{"compound": "BrO4TbW", "space_group": "P-1", "method": "r²SCAN shifted to the HSE06 gap", "remark": "4f levels left out", "lowest photon energy with direct absorption coefficient α_dir ≥ 1 μm⁻¹ [eV]": 4.65, "calculated energy difference ΔE (absorption onset minus band gap) [eV]": 0.97, "lowest photon energy with direct absorption coefficient α_dir ≥ 10 μm⁻¹ [eV]": 5.23, "optical absorption coefficient for vertical transitions at a wavelength of 589 nm [per μm]": 0.00, "ideal solar cell efficiency for a 0.5 μm thick absorber with direct absorption only [%]": 0.0}
{"compound": "TiCo4Au", "space_group": "F-43m", "method": "r²SCAN", "Ti local moment [μ_B]": -0.85, "Co local moment [μ_B]": 1.86}
{"compound": "AgCuIn2", "space_group": "Imm2", "method": "r²SCAN", "width of the hyperbolic region [eV]": 0.00, "mean imaginary dielectric constant ε₂ due to interband transitions at wavelengths of 800 to 2500 nm": 42}
{"compound": "AgBa2In6Rh", "space_group": "P-3m1", "method": "r²SCAN", "ratio of absorption cross-section to particle volume for a small sphere suspended in water at wavelengths of 400 to 700 nm [μm²/μm³]": 17, "ratio of absorption cross-section to particle volume for a small sphere suspended in water at wavelengths of 700 to 1350 nm [μm²/μm³]": 6.8}
{"compound": "Fr2GaLi3O4", "space_group": "Ibam", "method": "HSE06", "calculated bandgap [eV]": 4.81}
{"compound": "Al6CuGa", "space_group": "P4/mmm", "method": "r²SCAN", "Re(ε) at 633 nm": -37, "imaginary part of the dielectric constant at a wavelength of 633 nm": 34}
{"compound": "CoNi3", "space_group": "I4/mmm", "method": "r²SCAN", "number of electrons in occupied 3d states per Co atom": 7.7, "E_F-referenced center of mass of the occupied Co 3d partial DOS [eV]": -2.85, "number of electrons in occupied 3d states per Ni atom": 8.8, "E_F-referenced center of mass of the occupied Ni 3d partial DOS [eV]": -2.42}
{"compound": "Ba2Ge2NNi2", "space_group": "C2/m", "method": "r²SCAN", "nitrogen electric field gradient (V_zz) [×10²¹ V/m²]": -0.91, "N quadrupolar asymmetry parameter η_Q": 0.79, "modulus of the nitrogen nuclear quadrupole coupling e²Qq/h [MHz]": 0.448, "highest zero-field quadrupole resonance frequency of the N nuclei [MHz]": 0.424}
{"compound": "As3SY4", "space_group": "I4/mmm", "method": "r²SCAN", "width of the hyperbolic region [eV]": 0.00, "mean imaginary dielectric constant ε₂ due to interband transitions at wavelengths of 800 to 2500 nm": 1.3}
{"compound": "Ac2MgO6Zr", "space_group": "P21/c", "method": "r²SCAN+SOC", "spin splitting of the valence band [meV]": 0.00, "k-linear spin-splitting coefficient of the valence band [eV Å]": 0.00, "conduction-band spin splitting [meV]": 0.00, "k-linear conduction-band spin-splitting coefficient [eV Å]": 0.00}
{"compound": "CuIn2LaNi", "space_group": "P4/nmm", "method": "r²SCAN", "Im ε_inter at ħω = 3 eV": 7.3, "Im ε_inter at ħω = 5 eV": 6.9}
{"compound": "FeO6SrTe", "space_group": "P-31c", "method": "r²SCAN+U", "shear modulus G [GPa]": 44.8, "Young's modulus of elasticity [GPa]": 117, "Poisson's ratio ν": 0.30, "density [g/cm³]": 4.92, "incompressibility K [GPa]": 92.5, "universal elastic anisotropy index": 1.1}
{"compound": "YNb2Ru2", "space_group": "I4/mmm", "method": "r²SCAN", "unscreened Drude plasma frequency ħω_p [eV]": 3.65, "minimum Drude plasma frequency over polarization directions [eV]": 3.52, "lowest plasmon energy ħω_pl [eV]": 13.53, "absorptance averaged over the solar spectrum in the opaque limit [%]": 47, "luminous transmittance T_lum for a 10 nm thin film [%]": 24, "width of the hyperbolic region [eV]": 0.00}
{"compound": "Fe2I8In", "space_group": "Cm", "method": "r²SCAN+U+rVV10", "electron density-of-states effective mass [m₀]": 3.5, "N_C (300 K) [per cm³]": 1.6e+20, "separation between the lowest conduction band and the next one of the same spin [eV]": 0.07, "effective hole mass [m₀]": 1.7, "hole density-of-states effective mass [m₀]": 3.2, "effective density of states at the valence band edge at 300 K [per cm³]": 1.4e+20}
{"compound": "Ag6BaSn2", "space_group": "P4/mmm", "method": "r²SCAN", "number of electrons in occupied 5p states per Sn atom": 3.4, "E_F-referenced center of mass of the occupied Sn 5p partial DOS [eV]": -2.44}
{"compound": "AlCu2Pt", "space_group": "F-43m", "method": "r²SCAN", "Im ε_inter at ħω = 0.5 eV": 60, "Im ε_inter at ħω = 0.75 eV": 25, "Im ε_inter at ħω = 1 eV": 9.0, "Im ε_inter at ħω = 1.25 eV": 4.7, "Im ε_inter at ħω = 1.5 eV": 2.6, "Im ε_inter at ħω = 2 eV": 4.8}